First-principles data

rev-vdW-DF2 predicts that the reaction HCOOH* → HCO* + OH* on Ru(0001) precovered with 2.0 CH2CHCHCH2 per nm² (1.02 nm² cell) (remark: this method missed its lab check on clean surfaces' barriers; any barrier to entering the layer is left out) has a transition-state energy referenced to the vapor-phase reactant of -0.51 eV.
r2SCAN+rVV10//rev-vdW-DF2 predicts that the reaction Mo(CH2CHCH2)Cp(CO)2* → Mo(CH2CHCH2)(CO)2* + (Cp)* on Mo(321) precovered with 1.8 (Cp) per nm² (1.67 nm² cell) (remark: the same calculation in rev-vdW-DF2 missed its lab check on clean surfaces' barriers; the barrier may be far too high, as the path may not begin at the reactant's lowest pose; a lower path, on which other bonds change too, may exist; only an estimate, as no saddle converged) has a transition-state energy referenced to the vapor-phase reactant of -0.65 eV.